DFT-PBE gives TaP (#187) a volume of 16 Å³/atom.
DFT-PBE gives TiCo2Al (#123) (remark: without LO-TO splitting) a highest zone-center phonon of 378 cm-1.
vdW-DF2 gives TaReS2Se2 (#156) a density of states within about 0.2 eV of the Fermi level of 0.758 states/eV per atom and a largest spin moment on one atom of 0.000 μB.
In experiments on unstrained CaCl2 (Pnnm), the band gap is 10.5 eV (single crystal, XPS and quantum yield). GW (G₀W₀@PBE) gives CaCl2 (#225) (shear strain of +1.12% between the [110] and [001] directions) a calculated smallest direct gap of 7.740 eV.